crystal; symmetry; method; remark; mixing energy relative to BN and AlN in the P-6m2 structure [meV/atom]
Al5BN6; P-62m; PET-MAD-S 1.6 (machine-learned potential); doubtful: it includes the strain energy of another functional's geometry; 135.4
hexagonal AlB₅N₆; P-62m, No. 189; r²SCAN; doubtful: it includes the strain energy of another functional's geometry; 161.9
Al2BN3; Amm2; r2SCAN+rVV10; doubtful: it includes the strain energy of another functional's geometry; 120.2